DFT results

Compound, Symmetry, Case, Functional, Remark, Result
HfCoSi, "Pnma, no. 62", "aluminum on the cobalt site (Al_Co), 1 in 8", SevenNet-l3i5 (machine-learned potential), -, ΔE_sub 0.78 eV
GaAlNAs, "Pmn2₁, no. 31", "(100) slab, 5.2 Å film", PBEsol, -, electron affinity χ 4.31 eV
VZn₃Ga₃, "R3̄m, no. 166", "neutral antisite vanadium on the zinc sublattice, 28-atom cell, from the pure elements", PBEsol, -, defect formation energy 1.00 eV
MgLa₂, "P4/mmm, no. 123", "(110) slab, 5.3 Å film", r2SCAN+SOC, -, N(E) within ~0.2 eV of EF 1.524 states/eV per atom
DyAgCu4, F-43m, "In substituting for Ag, 1 in 4", HSE06, doubtful: it includes the strain energy of another functional's geometry, ΔE_sub -5.66 eV
MnBiS₂, "C2/m, no. 12", -, HSE06, -, N(E) within ~0.4 eV of EF 0.384 states/eV per atom; spin polarization ratio near the Fermi energy 67.37 %; maximum local spin moment 4.167 Bohr magnetons
CuSn₄, "P4/nbm, no. 125", "(101) slab, 4.3 Å film", r2SCAN, -, N(E) within ~0.2 eV of EF 0.427 states/eV per atom
MgTl₂Cl₄, "C2/m, no. 12", "oxygen on the chlorine site (O_Cl) (2-fold site), 12.5% O", PBEsol, -, total magnetization of the cell 1 Bohr magnetons; maximum local spin moment 0.619 Bohr magnetons
rhombohedral diantimony tritelluride, -, "manganese on the antimony site (Mn_Sb), 1 in 14", r2SCAN+rVV10, -, unit-cell edge length a 4.254 angstrom; cell length c 30.86 angstrom; mean dopant-site bond length (CN = 6) 2.924 angstrom; relative change in volume per atom -1.681 %
TiRhAs, "P6̄2m, no. 189", "(101̄0) slab, 11.1 Å film", HSE06, -, calculated energy gap 0.00 eV
ZrCo₃Si₂, "P6/mmm, no. 191", -, HSE06, -, N(E) within ~0.4 eV of EF 0.325 states/eV per atom
Hf3TiIn, Cmcm, -, vdW-DF3-opt2, -, N(E) within ~0.2 eV of EF 0.961 states/eV per atom
NbPt2, Immm, "(110) surface, 4.6 Å film", r2SCAN, -, electron work function 4.68 eV
MoIr₈, -, "slab cut parallel to the (100) plane, about 8 Å thick ({110} on the underlying cubic axes)", r2SCAN, -, electron work function 4.79 eV
In₅GaP₄As₂, "P4̄m2, no. 115", "germanium on the phosphorus site (Ge_P) (next to 4 In), 1 in 8", LDA, -, ΔE_sub 1.27 eV
Y₄Zn₂Ge₂AsN₇, "Cm, no. 8", close pair, HSE06, doubtful: the reference from which the result counts may be unsound, pair interaction energy (negative = attractive) 4.131 eV
Ti₂MnRh₂AuAlGa, "I2₁2₁2₁, no. 24", -, PET-OMat-S (machine-learned potential), -, average volume per atom 14.5 A^3/atom
In4Te3S, Fmm2, -, r2SCAN, -, ΔEf -0.42 eV atom⁻¹
HfTi₂Si₂, "P4/mbm, no. 127", "neutral carbon in an interstitial position (Cᵢ), 30-atom cell", optB88-vdW, -, N(E) within ~0.4 eV of EF 0.640 states/eV per atom
Pd3Te4, I41/amd, -, r2SCAN+rVV10, -, N(E) within ~0.4 eV of EF 0.526 states/eV per atom
elpasolite-type Cs₂NaAlF₆, -, "(110) slab, 12.1 Å film", HSE06, -, γ_surf 0.34 J m-2
Zr₃RhN, "Cmcm, no. 63", "(110) slab, 6.2 Å film", r2SCAN+SOC, -, N(E) within ~0.2 eV of EF 0.460 states/eV per atom
InSiTe₃, "P3̄1m, no. 162", "sulfur on the silicon site (S_Si), 1 in 6", r2SCAN+D3(BJ), -, unit-cell edge length a 7.129 angstrom; cell length c 7.120 angstrom; mean dopant-site bond length (CN = 4) 2.610 angstrom; relative change in volume per atom -0.115 %
CoNi₂, "P3̄m1, no. 164", -, PBEsol+SOC, -, N(E) within ~0.2 eV of EF 1.200 states/eV per atom; maximum local spin moment 1.674 Bohr magnetons; largest absolute orbital contribution to an atom's magnetic moment 0.072 Bohr magnetons